DFT results

formula  system  method  remark  local magnetic moment on the Mo atom in charge state +1, within its PAW sphere [μB]  local magnetic moment on the Mo atom in charge state 0, within its PAW sphere [μB]  local magnetic moment on the Mo atom in charge state -1, within its PAW sphere [μB]  local magnetic moment on the Mo atom in charge state -3, within its PAW sphere [μB]
zircon (O$_4$SiZr)  molybdenum-on-silicon substitution  r²SCAN  the spin is unsure  0.73  1.49  2.25  1.03